First-principles data

| formula | symmetry | system | theory | remark | result |
|---|---|---|---|---|---|
| Al2Se5 | No. 87 | under biaxial strain of +1% in the (001) plane | PET-MAD-S 1.6 (machine-learned potential) | - | energy difference ΔE with respect to the unstrained lattice 0.620 meV/atom; avg. in-plane stress (+ = tension) 0.383 GPa |
| RbAlO2 | No. 122 | - | PBEsol | - | incompressibility 73 GPa |
| CrC | Fm-3m | - | HISS | - | magnetization M 1.01 Bohr magnetons per atom |
| Li4NCl | No. 166 | under biaxial strain of +1% in the (0001) plane | PBEsol | - | computed smallest direct gap 1.893 eV |
| Mn4Pd3Ni | No. 123 | - | HSE06 | - | computed bandgap energy 0.00 eV |
| ZrNbRu2 | No. 123 | - | PBEsol | - | atomic volume 16.2 Å³/atom |
| MoHfTaC3 | Imm2 | - | PET-OMAD-S (machine-learned potential) | - | minimum optical phonon frequency ω_min at the Γ point (imaginary modes negative) 74.58 1/cm |
| CuInSiS4 | No. 82 | - | TASK | doubtful | hole effective mass m_h* harmonically averaged over directions 1.629 m_e |
| O3-NaCoO2 | No. 166 | - | mBJ | - | CBM effective mass 1.78 m_e |
| CsCl2 | No. 139 | - | AM05 | - | atomic volume 41.3 Å³/atom |
| Ca3Ag2Si | P4/mmm | - | rMS-RPBEl | - | DOS near E_F (about ±0.2 eV) 0.477 states/eV per atom |
| Hf3ZnN | No. 221 | - | LDA | - | atomic volume 16.0 Å³/atom |